DFT results

GaAs (F-43m), interstitial H at the Ga core of the 30° Shockley partial, Burgers vector 1/6⟨112⟩, line along ⟨110⟩, glide plane (111), core structure: glide set, with its core atoms paired along the line, one defect per 16.0 Å of line | r2SCAN meta-GGA (remark: this method missed its lab check in Si; includes the potential of a charged line, which depends on the cell) | binding energy to the dislocation (positive if they attract, Fermi level 0.18 eV above the valence band): 1.59 eV | binding energy to the dislocation (positive if they attract, Fermi level 0.88 eV above the valence band): 1.22 eV
cubic Si (silicon) (Fd-3m, No. 227), silicon interstitial at the 90° Shockley partial, Burgers vector 1/6⟨112⟩, line along ⟨110⟩, glide plane (111), core structure: glide set, with the double-period reconstruction, one defect per 15.4 Å of line | dielectric-dependent r2SCAN hybrid on r2SCAN geometries (remark: the same calculation in r2SCAN missed its lab check) | binding energy to the dislocation (positive if they attract, Fermi level at mid-gap, charge 0 at the core and +2 in the bulk): 2.12 eV
cubic Mo (molybdenum) (Im-3m, No. 229), interstitial helium atom at the 71° 1/2⟨111⟩ dislocation (mixed character), slip vector 1/2⟨111⟩ on (110), line sense along ⟨111⟩, one defect per 8.1 Å of dislocation length | r2SCAN on PBEsol geometries (remark: this method missed its lab check in other metals) | binding energy to the dislocation (positive if they attract): 2.20 eV
cubic Cu (copper) (Fm-3m, No. 225), P_Cu at the 1/2⟨110⟩ edge dislocation, slip vector 1/2⟨110⟩ on (111), line sense along ⟨112⟩, one defect per 8.7 Å of dislocation length | r2SCAN on PBEsol geometries (remark: this method missed its lab check) | binding energy to the dislocation (positive if they attract): 0.29 eV
hexagonal SiC (silicon carbide) (P6_3mc, No. 186), Mo_Si at a 90° Si-core Shockley partial on the (0001) basal plane, 4H polytype, Burgers vector 1/3⟨1-100⟩, line along ⟨11-20⟩, glide plane (0001), core structure: glide set, with the double-period reconstruction, one defect per 12.3 Å of line | HSE06 on r2SCAN geometries (remark: the same calculation in r2SCAN missed its lab check in Si) | binding energy to the dislocation (positive if they attract, Fermi level 0.6 eV above the valence band): 1.20 eV | binding energy to the dislocation (positive if they attract, Fermi level 2.91 eV above the valence band): 1.37 eV
cubic Ge (germanium) (Fd-3m, No. 227), nitrogen interstitial at the 30° Shockley partial, Burgers vector 1/6⟨112⟩, line along ⟨110⟩, glide plane (111), core structure: glide set, with its core atoms paired along the line, one defect per 16.1 Å of line | HSE06 on r2SCAN geometries (remark: the same calculation in r2SCAN missed its lab check in Si; an electronic state is unsure) | binding energy to the dislocation (positive if they attract, charge -1): 1.65 eV
cubic Al (aluminum) (Fm-3m, No. 225), substitutional Ta on the Al site at the 1/2⟨110⟩ 60° dislocation, slip vector 1/2⟨110⟩ on (111), line sense along ⟨110⟩, one defect per 8.5 Å of dislocation length | DFT (PBEsol) (remark: the same calculation in r2SCAN missed its lab check; only the best place tried, as it's hardly bound or is repelled) | binding energy to the dislocation (positive if they attract): -0.01 eV
cubic Rh (rhodium) (Fm-3m, No. 225), substitutional Ir on the Rh site at the 1/2⟨110⟩ 60° dislocation, slip vector 1/2⟨110⟩ on (111), line sense along ⟨110⟩, one defect per 8.0 Å of dislocation length | r2SCAN on PBEsol geometries (remark: this method missed its lab check in other metals) | binding energy to the dislocation (positive if they attract): 0.02 eV
cubic Ir (iridium) (Fm-3m, No. 225), interstitial helium atom at the 1/2⟨110⟩ edge dislocation, slip vector 1/2⟨110⟩ on (111), line sense along ⟨112⟩, one defect per 9.4 Å of dislocation length | RPBE on PBEsol geometries (remark: the same calculation in r2SCAN missed its lab check in other metals) | binding energy to the dislocation (positive if they attract): 3.17 eV
cubic W (tungsten) (Im-3m, No. 229), substitutional Pd on the W site at the 1/2⟨111⟩ 71° mixed dislocation, slip vector 1/2⟨111⟩ on (110), line sense along ⟨111⟩, one defect per 8.2 Å of dislocation length | RPBE on PBEsol geometries (remark: the same calculation in r2SCAN missed its lab check) | binding energy to the dislocation (positive if they attract): 0.99 eV
cubic Ta (tantalum) (Im-3m, No. 229), rhodium replacing tantalum at the pure screw (1/2)⟨111⟩ dislocation, b = 1/2⟨111⟩, line direction ⟨111⟩, defect spacing of 8.5 Å along the line | r2SCAN on PBEsol geometries (remark: this method missed its lab check; only the best place tried, as it's hardly bound or is repelled) | binding energy to the dislocation (positive if they attract): -0.05 eV
hexagonal Co (cobalt) (P6_3/mmc, No. 194), substitutional Ti solute on the Co site at the core of a basal-slip ⟨a⟩ edge dislocation, Burgers vector b = 1/3⟨11-20⟩, dislocation line ∥ ⟨1-100⟩, glide plane (0001), defect spacing along the line 8.7 Å | r2SCAN on RPBE geometries (remark: this method missed its lab check in other metals; this method wrongly puts fcc cobalt below hcp) | binding energy to the dislocation (positive if they attract): 0.32 eV
hexagonal GaN (gallium nitride) (P6_3mc, No. 186), substitutional Ge on the Ga site at a pure-screw threading dislocation (b = c), pure screw, b = [0001] along its own line, minimum-energy core found, single defect in a cell 10.4 Å long along the line | HSE06 on r2SCAN geometries (remark: the same calculation in r2SCAN missed its lab check in Si) | binding energy to the dislocation (positive if they attract, Fermi level 1.36 eV above the valence band): 0.80 eV | binding energy to the dislocation (positive if they attract, Fermi level 3.07 eV above the valence band): 1.33 eV
cubic Ni (nickel) (Fm-3m, No. 225), Co_Ni at the 1/2⟨110⟩ edge dislocation, slip vector 1/2⟨110⟩ on (111), line sense along ⟨112⟩, one defect per 8.7 Å of dislocation length | RPBE (remark: the same calculation in r2SCAN missed its lab check) | binding energy to the dislocation (positive if they attract): 0.03 eV
hexagonal Ru (ruthenium) (P6_3/mmc, No. 194), substitutional Ga solute on the Ru site at the core of a basal-slip ⟨a⟩ edge dislocation, Burgers vector b = 1/3⟨11-20⟩, dislocation line ∥ ⟨1-100⟩, glide plane (0001), defect spacing along the line 9.3 Å | DFT (PBEsol) (remark: the same calculation in r2SCAN missed its lab check in other metals) | binding energy to the dislocation (positive if they attract): 1.28 eV
hexagonal AlN (aluminum nitride) (P6_3mc, No. 186), Al-site In at an a+c mixed threading dislocation (TMD), slip vector 1/3⟨11-23⟩, slip plane (1-100), line sense [0001], minimum-energy core found, single defect in a cell 10.0 Å long along the line | dielectric-dependent r2SCAN hybrid on r2SCAN geometries (remark: the same calculation in r2SCAN missed its lab check in Si; may not be converged with the cell's size) | binding energy to the dislocation (positive if they attract, charge 0): 1.56 eV